Computed values

Formula, System, Method, Remark, Mean size of the quadrupole coupling C_Q of ¹⁷O (over all) [MHz], Mean size of the quadrupole coupling C_Q of ¹⁷O (over the 40 bonded to 3 metals) [MHz], Mean size of the quadrupole coupling C_Q of ¹⁷O (over the 55 bonded to 4 metals) [MHz]
non-crystalline InGaZnO4 formed by cooling at 270 kelvin per picosecond, "96 O atoms, quenched, defect-free, sample ID 4", HSE06 on r²SCAN geometries, such values missed their lab check; a learned potential made the glass, 3.64, 5.02, 2.65